Calculations on the (11-20) facet of VSiC2 (space group #156) (4.7 Å thick layer) with PBE yield a surface energy of 2.2 J m-2.